According to HSE06 on r²SCAN geometries, an O atom (bonded to 1 In and 2 Zn; 3.75 Å from the defect) at interstitial H (charge +1; as a hydroxyl; nearest metals Ga at 2.5 Å, In at 2.7 Å, Ga at 2.9 Å, In at 3.1 Å and Zn at 3.1 Å) in a-InGaZnO4 (cooling rate 3 K/ps) (remark: such values missed their lab check; a learned potential made the glass) has a C_Q (e²qQ/h) of ¹⁷O of 4.64 MHz. At the ωB97M-V/C-PCM//B3LYP-D4 level, cleavage of the Si–C bond in Si(OSiH3)2(OH)-CH3, a molecular model of low-k organosilicate glass, by aqueous HF + H3O⁺ (with 3 extra waters treated explicitly, 1 mol L⁻¹ preassembled etchant, via an associative path other than the lowest path identified) (remark: this method missed its lab check) shows a largest free energy barrier at 25 °C measured from the reactants or any preceding minimum of 175.9 kJ/mol. According to ωB97M-V//ωB97X-D3(BJ), the gas-phase reaction e + Mn(SiH3)(CO)4 → CO⁺ + Mn(SiH3)(CO)3 + 2e (remark: not checked against measurements; the double hybrid and the other functionals disagree; a ground state's spin is unsure) has a thermodynamic threshold (T = 0 K) of 15.61 eV. According to DFT-HSE06, C on O's site next to Mg on Ga's site in beta-Ga2O3 in C2/m (charge 0, spin 1/2, on the O site with 3 Ga at a mean 1.91 Å and the Ga site with 6 O at a mean 2.00 Å, about C1 symmetry, nucleus: O with 3 Ga at 1.84 to 1.91 Å, 2.94 Å from the atom with the most spin) has a ¹⁷O A_iso of -20.9 MHz, an electron–nuclear dipolar coupling constant T for ¹⁷O (A∥ = A_iso + 2T) of -4.27 MHz, a ¹⁷O NQCC of 6.51 MHz, an asymmetry parameter of the electric-field-gradient (EFG) tensor of 0.16, a ∫(ρ↑ − ρ↓) dV over the atom's Voronoi cell of 0.026 electrons and an atomic s spin population ρs (PAW sphere) of 0.002 electrons. According to HISS, a Ge dangling bond (backed by two Ge and one O) with added O near the interface of GeO2 on Ge(001) (in the germanium, 0.8 Å away from interface 1) (remark: one site in one model; a metastable level in HSE06; a lower structure may be missing; the passivant also bonds to other atoms; includes a wider rearrangement of the stack; its depth differs with its charge; the same calculation in HSE06 missed its lab check) has a 0/-1 trap level above the germanium valence band edge of 0.27 eV. According to ωB97M-V/SMD//B3LYP-D4, aqueous-phase scission of the aluminum–nitrogen bond in Al(OH)2(H2O)-NHAl(OH)2(H2O) (a molecular model for AlN) by HCl (3 extra explicit H2O, [preassociated etchant] = 1 M, direct route, no adduct) (remark: this method missed its lab check; includes the metal's uptake of water; the metal may hold too few waters; forms with a further bridge, which can be much lower, were left out) has an electronic energy of the pre-reaction complex with respect to the separated reactants of -123.6 kJ/mol, an electronic energy of the transition state relative to the separated reactants (Al-Cl forms and Al-N breaks) of -51.4 kJ/mol and a ΔE_elec of the product complex vs. separated reactants of -153.3 kJ/mol. According to HSE06-D3(BJ)//r²SCAN+rVV10, the reaction N-SiH2(NEt2)* + NH3 + NH3 → N-SiH2(NH2)* + HNEt2 + NH3 (co-reactant's ligand exchange; following N-H* + SiH2(NEt2)2 → N-SiH2(NEt2)* + HNEt2; the grafted Si is bonded to one NH of the surface) on β-Si3N4(0001) with 6.0 NH2 and 6.0 NH per nm² (1.50 nm² cell) (remark: not checked against measurements) has a ΔE_coads, both molecules before reaction, negative if bound of -0.70 eV, a reaction energy from separated reactants to separated products of 0.15 eV, a reaction energy ΔEr before product desorption, referenced to the separated reactants of -0.63 eV and a desorption energy of both products into the gas phase of 0.77 eV. According to RPBE, ZnTe (zinc telluride) in F-43m (under uniaxial tension along [110], all other stress components relaxed) has a σ_true at 30% tensile strain of 5.83 GPa.